{"formula": "Au5Si", "sg": "P-62m, #189", "xc": "DFT (PBEsol)", "volumetric mass density [g/cc]": 16.79, "average nearest-neighbor distance ⟨dNN⟩ [angstrom]": 2.830, "unit cell dimension a [angstrom]": 4.953, "c-axis length [angstrom]": 4.714, "mean distance between the gold site and the 12 closest atoms [angstrom]": 2.871}
{"formula": "In4AgNi", "sg": "P4/mmm, #123", "xc": "DFT (PBEsol)", "resistivity ρ at 300 K [μΩ-cm]": 7.1}